| Formula | Space group | Method | Shear modulus G [GPa] |
|---|---|---|---|
| monoclinic InAlCm₂O₆ | P2₁/c, #14 | DFT-r2SCAN | 81 |